Simulation summary

When Ga3Pd7 in C2/m (r2SCAN-optimized geometry with lattice parameters b < c < a) is calculated with r2SCAN + spin-orbit coupling, the product of bulk resistivity and electron mean free path ρ0λ (constant λ, conductivity averaged over directions) is 19.3 ×10⁻¹⁶ Ω m².
When Zr3O in R-3c (after r2SCAN structural relaxation) is calculated with r2SCAN + spin-orbit coupling, the resistivity–mean free path product for transport along a, constant-λ approximation is 50.3 ×10⁻¹⁶ Ω m², the (ρ₀λ)_c, constant mean free path is 20.9 ×10⁻¹⁶ Ω m² and the product of bulk resistivity and electron mean free path ρ0λ (constant λ, conductivity averaged over directions) is 34.3 ×10⁻¹⁶ Ω m².
When Heusler AlNbNi2 (after r2SCAN structural relaxation) is calculated with DFT-PBEsol (remark: the lattice has imaginary phonons at 295 K in one or more functionals), the product of bulk resistivity and electron mean free path, ρ₀λ, for constant mean free path is 12.7 ×10⁻¹⁶ Ω m².
When α-MoSi2 in I4/mmm is calculated with TASK (remark: not checked against measurements), the resistivity–mean free path product for transport along a, constant-λ approximation is 66.2 ×10⁻¹⁶ Ω m², the (ρ₀λ)_c, constant mean free path is 53.0 ×10⁻¹⁶ Ω m² and the directionally averaged resistivity–mean free path product, constant-λ approximation is 61.1 ×10⁻¹⁶ Ω m².
We ran DFT-r2SCAN on PtLaSi2 in Cmcm (structure optimized with r2SCAN, axes chosen so that b > a > c) and found that its resistivity–mean free path product for transport along a, constant-λ approximation is 14.8 ×10⁻¹⁶ Ω m², its b-axis ρ₀λ figure of merit in the constant-mean-free-path approximation is 28.8 ×10⁻¹⁶ Ω m², its (ρ₀λ)_c, constant mean free path is 14.0 ×10⁻¹⁶ Ω m² and its product of bulk resistivity and electron mean free path ρ0λ (constant λ, conductivity averaged over directions) is 17.3 ×10⁻¹⁶ Ω m².
We ran LAK on PdY in Cmcm (remark: not checked against measurements) and found that its resistivity–mean free path product for transport along a, constant-λ approximation is 12.0 ×10⁻¹⁶ Ω m², its b-axis ρ₀λ figure of merit in the constant-mean-free-path approximation is 23.2 ×10⁻¹⁶ Ω m², its (ρ₀λ)_c, constant mean free path is 8.69 ×10⁻¹⁶ Ω m² and its directionally averaged resistivity–mean free path product, constant-λ approximation is 12.4 ×10⁻¹⁶ Ω m².
We ran DFT-HSE06 on Cu4Ti in Pnma (after r2SCAN structural relaxation, unit cell with b < a < c) and found that its resistivity–mean free path product for transport along a, constant-λ approximation is 19.0 ×10⁻¹⁶ Ω m², its b-axis ρ₀λ figure of merit in the constant-mean-free-path approximation is 14.5 ×10⁻¹⁶ Ω m², its (ρ₀λ)_c, constant mean free path is 16.6 ×10⁻¹⁶ Ω m² and its product of bulk resistivity and electron mean free path ρ0λ (constant λ, conductivity averaged over directions) is 16.5 ×10⁻¹⁶ Ω m².
When diplatinum silicide in I4/mmm (after r2SCAN structural relaxation) is calculated with r2SCAN + spin-orbit coupling, the resistivity–mean free path product for transport along a, constant-λ approximation is 17.8 ×10⁻¹⁶ Ω m², the (ρ₀λ)_c, constant mean free path is 6.74 ×10⁻¹⁶ Ω m² and the product of bulk resistivity and electron mean free path ρ0λ (constant λ, conductivity averaged over directions) is 11.5 ×10⁻¹⁶ Ω m².
We ran DFT-HSE06 on K3Au5Pb in Imma (r2SCAN structure, axes a < c < b) and found that its resistivity–mean free path product for transport along a, constant-λ approximation is 25.7 ×10⁻¹⁶ Ω m², its b-axis ρ₀λ figure of merit in the constant-mean-free-path approximation is 83.7 ×10⁻¹⁶ Ω m², its (ρ₀λ)_c, constant mean free path is 60.7 ×10⁻¹⁶ Ω m² and its product of bulk resistivity and electron mean free path ρ0λ (constant λ, conductivity averaged over directions) is 44.6 ×10⁻¹⁶ Ω m².
We ran LAK on Ni4LuB in P6/mmm (remark: not checked against measurements) and found that its resistivity–mean free path product for transport along a, constant-λ approximation is 22.4 ×10⁻¹⁶ Ω m², its (ρ₀λ)_c, constant mean free path is 8.93 ×10⁻¹⁶ Ω m² and its directionally averaged resistivity–mean free path product, constant-λ approximation is 14.9 ×10⁻¹⁶ Ω m².
When PbCuLa in P6_3/mmc (after r2SCAN structural relaxation) is calculated with DFT-r2SCAN, the resistivity–mean free path product for transport along a, constant-λ approximation is 53.6 ×10⁻¹⁶ Ω m², the (ρ₀λ)_c, constant mean free path is 109 ×10⁻¹⁶ Ω m² and the product of bulk resistivity and electron mean free path ρ0λ (constant λ, conductivity averaged over directions) is 64.6 ×10⁻¹⁶ Ω m².
When La2Rh7 in R-3m (r2SCAN structure) is calculated with DFT-r2SCAN, the resistivity–mean free path product for transport along a, constant-λ approximation is 11.2 ×10⁻¹⁶ Ω m², the (ρ₀λ)_c, constant mean free path is 22.7 ×10⁻¹⁶ Ω m² and the product of bulk resistivity and electron mean free path ρ0λ (constant λ, conductivity averaged over directions) is 13.5 ×10⁻¹⁶ Ω m².
We ran LAK on Ru4SrSb12 in Im-3 (after r2SCAN structural relaxation) and found that its product of bulk resistivity and electron mean free path, ρ₀λ, for constant mean free path is 55.4 ×10⁻¹⁶ Ω m².
When Au in Fm-3m (r2SCAN structure) is calculated with DFT-HSE06, the product of bulk resistivity and electron mean free path, ρ₀λ, for constant mean free path is 8.57 ×10⁻¹⁶ Ω m².
We ran DFT-HSE06 on Be2Cu in Fd-3m (after r2SCAN structural relaxation) and found that its product of bulk resistivity and electron mean free path, ρ₀λ, for constant mean free path is 13.1 ×10⁻¹⁶ Ω m².
When BaAl2Si2 in Pnma (r2SCAN structure, axes b < a < c) is calculated with r2SCAN + spin-orbit coupling (remark: its Fermi surface is small, so slight doping could change this greatly), the resistivity–mean free path product for transport along a, constant-λ approximation is 215 ×10⁻¹⁶ Ω m², the b-axis ρ₀λ figure of merit in the constant-mean-free-path approximation is 111 ×10⁻¹⁶ Ω m², the (ρ₀λ)_c, constant mean free path is 423 ×10⁻¹⁶ Ω m² and the product of bulk resistivity and electron mean free path ρ0λ (constant λ, conductivity averaged over directions) is 188 ×10⁻¹⁶ Ω m².
We ran r2SCAN + spin-orbit coupling on Nb2LaRb2O7 in Cmcm (r2SCAN-relaxed structure, c < b < a) and found that its resistivity–mean free path product for transport along a, constant-λ approximation is 363000 ×10⁻¹⁶ Ω m², its b-axis ρ₀λ figure of merit in the constant-mean-free-path approximation is 33.7 ×10⁻¹⁶ Ω m², its (ρ₀λ)_c, constant mean free path is 32.1 ×10⁻¹⁶ Ω m² and its product of bulk resistivity and electron mean free path ρ0λ (constant λ, conductivity averaged over directions) is 49.3 ×10⁻¹⁶ Ω m².
When MnP-type PdSi in Pnma is calculated with DFT-PBEsol (remark: not checked against measurements), the resistivity–mean free path product for transport along a, constant-λ approximation is 11.1 ×10⁻¹⁶ Ω m², the b-axis ρ₀λ figure of merit in the constant-mean-free-path approximation is 15.0 ×10⁻¹⁶ Ω m², the (ρ₀λ)_c, constant mean free path is 16.3 ×10⁻¹⁶ Ω m² and the directionally averaged resistivity–mean free path product, constant-λ approximation is 13.8 ×10⁻¹⁶ Ω m².
We ran LAK on Ru2CsAs2 in I4/mmm (after r2SCAN structural relaxation) and found that its resistivity–mean free path product for transport along a, constant-λ approximation is 16.5 ×10⁻¹⁶ Ω m², its (ρ₀λ)_c, constant mean free path is 77.5 ×10⁻¹⁶ Ω m² and its product of bulk resistivity and electron mean free path ρ0λ (constant λ, conductivity averaged over directions) is 22.4 ×10⁻¹⁶ Ω m².
When orthorhombic Ni3Ta (r²SCAN meta-GGA geometry, axes labelled b, c, a from longest to shortest) is calculated with DFT-HSE06, the resistivity–mean free path product for transport along a, constant-λ approximation is 12.2 ×10⁻¹⁶ Ω m², the b-axis ρ₀λ figure of merit in the constant-mean-free-path approximation is 9.98 ×10⁻¹⁶ Ω m², the (ρ₀λ)_c, constant mean free path is 26.8 ×10⁻¹⁶ Ω m² and the product of bulk resistivity and electron mean free path ρ0λ (constant λ, conductivity averaged over directions) is 13.7 ×10⁻¹⁶ Ω m².
When L12 Rh3V (after r2SCAN structural relaxation) is calculated with DFT-r2SCAN, the product of bulk resistivity and electron mean free path, ρ₀λ, for constant mean free path is 9.27 ×10⁻¹⁶ Ω m².
We ran DFT-HSE06 on Ir3Lu5 in P6_3/mcm (after r2SCAN structural relaxation) and found that its resistivity–mean free path product for transport along a, constant-λ approximation is 27.4 ×10⁻¹⁶ Ω m², its (ρ₀λ)_c, constant mean free path is 29.4 ×10⁻¹⁶ Ω m² and its product of bulk resistivity and electron mean free path ρ0λ (constant λ, conductivity averaged over directions) is 28.1 ×10⁻¹⁶ Ω m².
We ran r2SCAN + spin-orbit coupling on BaTl4 in C2/m (r2SCAN structure, axes b < c < a) and found that its product of bulk resistivity and electron mean free path ρ0λ (constant λ, conductivity averaged over directions) is 42.2 ×10⁻¹⁶ Ω m².
When LaNi2Si in R-3m (r2SCAN structure) is calculated with DFT-r2SCAN, the resistivity–mean free path product for transport along a, constant-λ approximation is 9.23 ×10⁻¹⁶ Ω m², the (ρ₀λ)_c, constant mean free path is 26.1 ×10⁻¹⁶ Ω m² and the product of bulk resistivity and electron mean free path ρ0λ (constant λ, conductivity averaged over directions) is 11.8 ×10⁻¹⁶ Ω m².
When perovskite PdLaO3 (structure optimized with r2SCAN, axes chosen so that b > a > c) is calculated with DFT-r2SCAN, the resistivity–mean free path product for transport along a, constant-λ approximation is 13.7 ×10⁻¹⁶ Ω m², the b-axis ρ₀λ figure of merit in the constant-mean-free-path approximation is 45.5 ×10⁻¹⁶ Ω m², the (ρ₀λ)_c, constant mean free path is 15.3 ×10⁻¹⁶ Ω m² and the product of bulk resistivity and electron mean free path ρ0λ (constant λ, conductivity averaged over directions) is 18.7 ×10⁻¹⁶ Ω m².
When YCoSi2 in Cmcm (r2SCAN structure, axes c < a < b) is calculated with DFT-PBEsol, the resistivity–mean free path product for transport along a, constant-λ approximation is 11.2 ×10⁻¹⁶ Ω m², the b-axis ρ₀λ figure of merit in the constant-mean-free-path approximation is 31.7 ×10⁻¹⁶ Ω m², the (ρ₀λ)_c, constant mean free path is 8.50 ×10⁻¹⁶ Ω m² and the product of bulk resistivity and electron mean free path ρ0λ (constant λ, conductivity averaged over directions) is 12.6 ×10⁻¹⁶ Ω m².
We ran TASK on CaCu4In in F-43m (remark: not checked against measurements) and found that its product of bulk resistivity and electron mean free path, ρ₀λ, for constant mean free path is 11.9 ×10⁻¹⁶ Ω m².
When Pb3La5P in P6_3/mcm (after r2SCAN structural relaxation) is calculated with DFT-PBEsol (remark: its Fermi surface is small, so slight doping could change this greatly), the resistivity–mean free path product for transport along a, constant-λ approximation is 197 ×10⁻¹⁶ Ω m², the (ρ₀λ)_c, constant mean free path is 112 ×10⁻¹⁶ Ω m² and the product of bulk resistivity and electron mean free path ρ0λ (constant λ, conductivity averaged over directions) is 157 ×10⁻¹⁶ Ω m².
We ran DFT-PBEsol on scandium monogermanide in Cmcm (remark: not checked against measurements) and found that its resistivity–mean free path product for transport along a, constant-λ approximation is 48.5 ×10⁻¹⁶ Ω m², its b-axis ρ₀λ figure of merit in the constant-mean-free-path approximation is 28.3 ×10⁻¹⁶ Ω m², its (ρ₀λ)_c, constant mean free path is 7.24 ×10⁻¹⁶ Ω m² and its directionally averaged resistivity–mean free path product, constant-λ approximation is 15.5 ×10⁻¹⁶ Ω m².
When Mo6CdSe8 in R-3 (after r2SCAN structural relaxation) is calculated with DFT-PBEsol, the resistivity–mean free path product for transport along a, constant-λ approximation is 42.6 ×10⁻¹⁶ Ω m², the (ρ₀λ)_c, constant mean free path is 39.4 ×10⁻¹⁶ Ω m² and the product of bulk resistivity and electron mean free path ρ0λ (constant λ, conductivity averaged over directions) is 41.5 ×10⁻¹⁶ Ω m².
When RbTe2O6 in Fd-3m (after r2SCAN structural relaxation) is calculated with DFT-HSE06 (remark: its Fermi surface is small, so slight doping could change this greatly), the product of bulk resistivity and electron mean free path, ρ₀λ, for constant mean free path is 162 ×10⁻¹⁶ Ω m².
When SnNi2Hf2 in P4_2/mnm (after r2SCAN structural relaxation) is calculated with DFT-PBEsol, the resistivity–mean free path product for transport along a, constant-λ approximation is 32.9 ×10⁻¹⁶ Ω m², the (ρ₀λ)_c, constant mean free path is 18.2 ×10⁻¹⁶ Ω m² and the product of bulk resistivity and electron mean free path ρ0λ (constant λ, conductivity averaged over directions) is 25.9 ×10⁻¹⁶ Ω m².